Calculated properties

With RPBE, we obtain for La<sub>2</sub>O<sub>7</sub>ScTa (space group Cmmm) an electron effective mass m* of 2.07 m0.